Computed values

Task: estimate the rev-vdW-DF2 result for the band of the C-H stretch of CH3 bonded to N (mixed with the symmetric C-H stretch of CH3 bonded to N; the lower in wavenumber of 2 such; one mode per cell) at the reacting site after the step Zr-O-H* + Hf(NMe2)4 → Zr-O-Hf(NMe2)3* + HNMe2 (earlier: ZrCl4 binds at O-H and loses Cl as HCl, then H2O replaces the grafted group's Cl with OH, releasing HCl (three times)) on (101) surface of α-cristobalite SiO2 with 4.9 Q³ silanols/nm² (cell covering 1.6 square nanometres) (remark: not checked against measurements; the product may have lower forms).
Answer: IR intensity per cell with the field normal to the surface 1.6 km/mol